{"compound": "Y adatom on free-standing single-layer hexagonal BN with a four-atom vacancy (one N plus its three nearest neighbours) whose 6 rim atoms are singly H-terminated", "system": "adsorption site, 74-atom periodic sheet", "method": "r2SCAN+rVV10", "E_HOMO vs. vacuum level on the side with the atom [eV]": -3.19, "LUMO energy referenced to vacuum at the atom-bearing face [eV]": -1.91}
{"compound": "the gas-phase reaction InMe2(OtBu) → InMe(OtBu) + Me", "method": "a collision-limit estimate on CCSD(T)//PBE0-D3(BJ)", "remark": "not checked against measurements", "upper limit of log10 k∞ (k∞ in s⁻¹) at 200 °C": -10.3, "upper limit of log10 k∞ (k∞ in s⁻¹) at 300 °C": -5.4, "upper limit of log10 k∞ (k∞ in s⁻¹) at 400 °C": -1.9}
{"compound": "clean W(110) surface", "system": "reaction HfCp(NMe2)3 → Hf(C5H5)(NMe2)2* + NMe2* (HfCp(NMe2)3 = (cyclopentadienyl)tris(dimethylamido)hafnium) at a full inhibitor layer of isopropanol (bound by iPrOH → C3H7O* + ½ H2; 4.0 per nm²), less one molecule per cell,, 1.48 nm² supercell", "method": "r2SCAN+rVV10", "remark": "an unconfirmed saddle; the inhibitors move aside, over an unknown barrier", "length of the reacting Hf–N bond in the transition-state structure [angstrom]": 3.21, "length of the reacting N–W bond in the transition-state structure [angstrom]": 2.21}
{"compound": "Ge-H bond cleavage in GeH2(SiH3)-H (SiGe cluster model) by aqueous HF2⁻", "system": "adduct-free direct pathway, 1 M etchant, 3 added explicit waters", "method": "ωB97M-V/SMD//B3LYP-D4", "remark": "this method missed its lab check", "G_rel of the reactant complex (RC) at 25 °C, with the infinitely separated reactants set to zero [kJ mol⁻¹]": 28.7, "free energy barrier measured from the isolated reactants at 25 °C for forming Ge–F and breaking Ge–H with H transfer [kJ mol⁻¹]": 129.6, "relative free energy of the product complex (PC) at 25 °C, with the sum of the isolated reactants set to zero [kJ mol⁻¹]": 16.0}
{"compound": "alpha-quartz SiO2", "space_group": "P3221", "system": "C on Si's site next to a vacancy of Si, charge 0, C1 symmetry, local vibrational mode: the 3rd highest of 5, in a phonon gap", "method": "PBEsol at r2SCAN's lattice", "remark": "its lab check passed, but had no case like this; may depend on the cell's size and k-points", "mode frequency (harmonic) [cm-1]": 913}
{"compound": "dissociation of SiHN(C(CH3)(NCH3))(CH3)* into SiN(C(CH3)(NCH3))(CH3)* and H* on the Si-terminated (011) surface of MnP-type RhSi (axes b < a < c)", "method": "optB88-vdW//rev-vdW-DF2", "remark": "the same calculation in rev-vdW-DF2 missed its lab check", "activation energy from the adsorbed reactant [eV]": 0.42}
{"compound": "aqueous-phase scission of the silicon–germanium bond in SiH(OH)2-GeH3 (a molecular model for SiGe) by the HF2⁻ ion", "system": "associative attack at 1 molar etchant, with 3 more water molecules included explicitly", "method": "DLPNO-CCSD(T)/CBS//B3LYP-D4 plus ωB97M-V/SMD solvation", "remark": "this method missed its lab check", "relative free energy of the product complex (PC) at 25 °C, with the sum of the isolated reactants set to zero [kJ mol⁻¹]": -91.6}
{"compound": "tetragonal (P42/nmc) Hf0.75Zr0.25O2 with uncompensated O vacancies on 4.69% of the O sites", "system": "fully relaxed Hf24Zr8O61 supercell, one special quasi-random structure", "method": "DFT (PBEsol)", "remark": "not checked against measurements", "pseudocubic short-axis length [angstrom]": 5.041, "intermediate edge length of the pseudocubic cell [angstrom]": 5.047, "pseudocubic long-axis length [angstrom]": 5.151}